DFT results

| compound | space group | method | remark | net magnetic moment [μB/atom] |
|---|---|---|---|---|
| V$_3$ScMn$_2$Mg$_8$LiO$_{15}$ | Cm | r2SCAN+U | - | 0.0 |
| Mn3WO6 | Ia-3 | r2SCAN+U | the magnetic order is undecided | 0.5 |
| CoNiGeO$_4$ | Imma | r2SCAN+U | - | 0.0 |
| Y2TiN2 | Pbcm | DFT-r2SCAN | - | 0.0 |